Computed values

1. rhombohedral ordered BaS₀.₅Te₀.₅ (space group R3̄m), under biaxial strain of +0.75% in the (0001) plane: DFT-r2SCAN a-axis length 4.786 Å, length of lattice vector c 23.29 Å, ρ_calc 4.683 g/cm³, mean distance to the closest neighbouring atom 3.329 Å, smallest first-neighbour distance of sulfur 3.278 Å, d_max from S to its first coordination shell 3.278 Å